Calculated properties

Within DFT-PBEsol, monoclinic ordered Hf1.5Zr1.5N2 [Cm] (ε_[001] = -2%, uniaxial) is found to have a D(E) averaged from about 0.2 eV below to about 0.2 eV above EF of 0.439 states/eV per atom, an E_strained − E_unstrained of 5.098 meV per atom and a σ (uniaxial, tension positive) of -6.122 GPa.

Pd5CdAs [P4/mmm] (-2.25% uniaxial strain along [001]) was studied in DFT-r2SCAN, where its D(E) averaged from about 0.2 eV below to about 0.2 eV above EF equals 0.330 states/eV per atom, its E_strained − E_unstrained equals 3.104 meV per atom and its σ (uniaxial, tension positive) equals -2.800 GPa.

orthorhombic WHf2 [Fmmm] was studied in DFT (LDA), where its D(E) averaged from about 0.2 eV below to about 0.2 eV above EF equals 1.358 states/eV per atom and its mean carrier speed at the Fermi energy equals 3.585 10⁵ m/s.

tetragonal CuAl [P4/mmm] (in the unit cell of CuNi) was studied in DFT-PBE, where its D(E) averaged from about 0.2 eV below to about 0.2 eV above EF equals 0.310 states/eV per atom.

rhombohedral GeSb2Se4 [R-3m] was studied in rev-vdW-DF2 (remark: doubtful), where its D(E) averaged from about 0.2 eV below to about 0.2 eV above EF equals 0.289 states/eV per atom.

Within r2SCAN+D3(BJ), tetragonal Bi3Au [P4/mmm] (pressure: 3 GPa) is found to have a D(E) averaged from about 0.2 eV below to about 0.2 eV above EF of 0.424 states/eV per atom and a mean carrier speed at the Fermi energy of 11.73 10⁵ m/s.

Within DFT-PBEsol, VRh3 [Pm-3m] (+1.6% uniaxial strain along [001]) is found to have a D(E) averaged from about 0.2 eV below to about 0.2 eV above EF of 0.615 states/eV per atom, a mean carrier speed at the Fermi energy of 4.710 10⁵ m/s, an E_strained − E_unstrained of 3.520 meV per atom and a σ (uniaxial, tension positive) of 5.374 GPa.

Within optB88-vdW, orthorhombic VBiO2Se2 [Cmmm] (in the unit cell of BiTaO2Se2) is found to have a D(E) averaged from about 0.2 eV below to about 0.2 eV above EF of 0.710 states/eV per atom, a spin polarisation of the electronic states near the Fermi level of 37.08 % and a maximum spin magnetic moment on a single atom of 0.790 Bohr magnetons.

orthorhombic TaTiSi2 [Pmmm] (in the unit cell of TiVSi2) was studied in SCAN, where its D(E) averaged from about 0.2 eV below to about 0.2 eV above EF equals 0.470 states/eV per atom and its mean carrier speed at the Fermi energy equals 5.888 10⁵ m/s.

rhombohedral ZnPbSe2 [R-3m] ((0001) plane strained biaxially by -3.6%) was studied in DFT-PBEsol (remark: doubtful), where its D(E) averaged from about 0.2 eV below to about 0.2 eV above EF equals 0.083 states/eV per atom.

Within DFT-PBE, monoclinic PtWTe4 [P2/m] is found to have a D(E) averaged from about 0.2 eV below to about 0.2 eV above EF of 0.574 states/eV per atom.

Within DFT-PBE, rutile NbO2 is found to have a D(E) averaged from about 0.2 eV below to about 0.2 eV above EF of 0.499 states/eV per atom.

HfTa2C3 [P-3m1] (-3.6% biaxial strain in the (0001) plane) was studied in DFT-r2SCAN, where its D(E) averaged from about 0.2 eV below to about 0.2 eV above EF equals 0.268 states/eV per atom.

Within DFT-PBEsol, VNbO4 [P-4m2] is found to have a D(E) averaged from about 0.2 eV below to about 0.2 eV above EF of 0.324 states/eV per atom, a spin polarisation of the electronic states near the Fermi level of 86.60 % and a maximum spin magnetic moment on a single atom of 1.403 Bohr magnetons.

NbSnS2 [P63/mmc] (at 3 GPa) was studied in DFT-r2SCAN, where its D(E) averaged from about 0.2 eV below to about 0.2 eV above EF equals 0.312 states/eV per atom.

tetragonal Ni2BaGe2 [I4/mmm] was studied in DFT-PBE, where its D(E) averaged from about 0.2 eV below to about 0.2 eV above EF equals 0.629 states/eV per atom.

Within DFT-PBEsol, TiNiAl2 [Pmc21] (+2% biaxial strain in the (100) plane) is found to have a D(E) averaged from about 0.2 eV below to about 0.2 eV above EF of 0.802 states/eV per atom, an E_strained − E_unstrained of 6.715 meV per atom and an average in-plane stress (tensile positive) of 4.124 GPa.

Within DFT-PBE, Hf2TiMoN4 [R3m] (+2.25% biaxial strain in the (11-20) plane, other dimensions held) is found to have a D(E) averaged from about 0.2 eV below to about 0.2 eV above EF of 0.483 states/eV per atom, an E_strained − E_unstrained of 20.03 meV per atom and an average in-plane stress (tensile positive) of 12.79 GPa.

Within DFT-r2SCAN, hexagonal Ru3LuB2 [P6/mmm] ((0001) plane strained biaxially by +1.5%) is found to have a D(E) averaged from about 0.2 eV below to about 0.2 eV above EF of 0.620 states/eV per atom, an E_strained − E_unstrained of 7.913 meV per atom and an average in-plane stress (tensile positive) of 6.741 GPa.

Within DFT-PBEsol, rhombohedral Si2C3 [R3m] (pressure: 12 GPa) is found to have a D(E) averaged from about 0.2 eV below to about 0.2 eV above EF of 0.055 states/eV per atom.

Within DFT (LDA), monoclinic Al6FeMo [C2/m] ((100) plane strained biaxially by -2.4%) is found to have a D(E) averaged from about 0.2 eV below to about 0.2 eV above EF of 0.524 states/eV per atom, an E_strained − E_unstrained of 16.32 meV per atom and an average in-plane stress (tensile positive) of -8.318 GPa.

cubic Ga4C [P-43m] (pressure: 2 GPa) was studied in SCAN, where its D(E) averaged from about 0.2 eV below to about 0.2 eV above EF equals 0.301 states/eV per atom.

Mg4CuO5 [I4/mmm] was studied in DFT-PBEsol, where its D(E) averaged from about 0.2 eV below to about 0.2 eV above EF equals 0.306 states/eV per atom.

tetragonal Au6PdPt [P4/mmm] (biaxially strained by +2.4% in the (001) plane, cell otherwise fixed) was studied in DFT-PBE, where its D(E) averaged from about 0.2 eV below to about 0.2 eV above EF equals 0.441 states/eV per atom and its average in-plane stress (tensile positive) equals 6.452 GPa.